r²SCAN+rVV10 predicts that the body-centered cubic lithium(100)/tetragonal Hf5Te4(110) interface, lattice match 2 has a work of separation of 0.915 J/m^2, a smallest cross-interface atomic separation of 2.60 Å and a work function of Li minus that of Hf5Te4 of -0.413 eV.

r²SCAN+rVV10 gives the L12 trinickel silicide (110)/cubic potassium zinc fluoride (110) interface a smallest cross-interface atomic separation of 1.89 Å and an interface dipole potential step ΔV of -0.479 eV.